First-principles data

Q: What does RPBE//rev-vdW-DF2 give for the reaction SiBr3Cl* → SiBr2Cl* + Br* on Si-terminated ZrSi2(021) (axes c < a < b) (remark: not checked against measurements)?
A: The reaction energy (each species adsorbed separately) is -1.37 eV.

Task: estimate the rev-vdW-DF2 result for the N2H4 + F → NH2NH + HF reaction with all species adsorbed on Ir(111) (remark: not checked against measurements).
Answer: reaction energy (each species adsorbed separately) -0.25 eV

Q: What does optB88-vdW//r2SCAN+rVV10 give for the reaction [C6H6N]* + Ru(PhEt)(Et-chd) → [C6H6N]Ru(PhEt)* + Et-chd (Ru(PhEt)(Et-chd) = (1-ethyl-1,4-cyclohexadiene)(ethylbenzene)ruthenium) at a full inhibitor layer of aniline (bound by aniline → C6H6N* + ½ H2; 1.9 per nm²), less one molecule per cell, on clean Ru(0001) (slab cell with a surface area of 1.57 nm²) (remark: not checked against measurements; a spectator ligand has slipped on or left its metal)?
A: The reaction energy (from the separated reactants to the adsorbed products) is -2.06 eV.

Q: What does rev-vdW-DF2 give for the reaction MoBr2* → MoBr* + Br* on Mo(110) precovered with 23.2 B per nm² (1.12 nm² cell) (remark: this method puts whole depositions too far uphill)?
A: The reaction energy (each species adsorbed separately) is -0.41 eV.

Task: estimate the RPBE//rev-vdW-DF2 result for *AlH(CH3)Br → *AlHBr + *CH3 on the Al-terminated (110) facet of Al3Ti (remark: this method puts whole depositions too far uphill).
Answer: reaction energy (each species adsorbed separately) 0.34 eV

Task: estimate the optB88-vdW//rev-vdW-DF2 result for H abstraction from adsorbed AlH2(N(CH3)3), giving AlH(N(CH3)3)* + H*, on Al-terminated Al3Ta(110) (remark: this method puts whole depositions too far uphill).
Answer: reaction energy (each species adsorbed separately) 0.64 eV

Q: What does r2SCAN+rVV10 give for the etch step *AlBr2 + *Br → AlBr3(g) (the Al is an adatom, and takes Br from the terrace) on RuAl(110) bearing 4.0 Br per nm² on the terrace (A = 1.00 nm² per surface cell) (remark: not checked against measurements; r2SCAN+rVV10's magnetism here may be an artefact)?
A: The reaction energy (to the separated products) is 2.90 eV, the reaction energy (to the adsorbed product in its lowest form found) is -0.01 eV and the desorption energy of the gaseous product (from its lowest adsorbed form found) is 2.91 eV.

Task: estimate the rev-vdW-DF2//r2SCAN+rVV10 result for the reaction MoCl5 → MoCl5* (between the inhibitors) at a full inhibitor layer of ethanol (bound by EtOH → C2H5O* + ½ H2; 6.7 per nm²) on clean W(110) (slab cell with a surface area of 1.48 nm²) (remark: not checked against measurements; the inhibitors move aside, over an unknown barrier).
Answer: reaction energy (from the separated reactants to the adsorbed products) -1.21 eV

Task: estimate the RPBE//rev-vdW-DF2 result for RhI2(a) → RhI(a) + I(a) on the Rh(111) facet (remark: this method puts whole depositions too far uphill).
Answer: reaction energy (each species adsorbed separately) 0.23 eV

Task: estimate the optB88-vdW//rev-vdW-DF2 result for the reaction TiH(NH2)Cl* → TiHCl* + NH2* on N/Ti-terminated TiN(100) (remark: this method puts whole depositions too far uphill).
Answer: reaction energy (each species adsorbed separately) 1.40 eV

Task: estimate the r2SCAN+rVV10//rev-vdW-DF2 result for the reaction Co(tmeda)Cl2* + Si* → Co(tmeda)Cl* + SiCl* on Co/Si-terminated CoSi(100) (tmeda: tetramethylethylenediamine) (remark: this method puts whole depositions too far uphill; the energy of spin polarization is rev-vdW-DF2's; the slab's lower magnetic state isn't used).
Answer: reaction energy (each species adsorbed separately) 0.28 eV

Task: estimate the optB88-vdW//r2SCAN+rVV10 result for the reaction [C11H19O2]* + Hf(NMe2)4 → NMe2* + [C11H19O2]Hf(NMe2)3 (Hf(NMe2)4 = tetrakis(dimethylamido)hafnium) at a full inhibitor layer of 2,2,6,6-tetramethyl-3,5-heptanedione (enol) (bound by Hthd + OH* → C11H19O2* + H2O; 1.4 per nm²) on OH-terminated amorphous SiO2 (4.1 OH nm⁻²) (slab cell with a surface area of 1.45 nm²) (remark: not checked against measurements; one patch of a glass that a learned potential made; the reference layer relaxed to a lower form; the slab has a lower form).
Answer: reaction energy (from the separated reactants to the adsorbed products) -1.37 eV and reaction energy (from the separated reactants to the separated products) -0.56 eV